Simulation summary

At the SevenNet-l3i5 (machine-learned potential) level, Cd5OSe4 (space group I-4m2) (fixed Cd5OS4 cell) (remark: without LO-TO splitting) shows a highest zone-center phonon of 384 cm⁻¹.